r2SCAN gives a (100) slab of AgCu<sub>6</sub> (Immm) (film thickness 3.9 Å) an electronic density of states near the Fermi level (within about 0.2 eV) of 0.301 states/eV per atom.